TaTiTe4 [#164]
functional: r2SCAN+rVV10
volume-specific absorption cross-section σ_abs/V of a small sphere in H₂O (400–700 nm): 16 μm²/μm³
volume-specific absorption cross-section σ_abs/V of a small sphere in H₂O (700–1350 nm): 7.4 μm²/μm³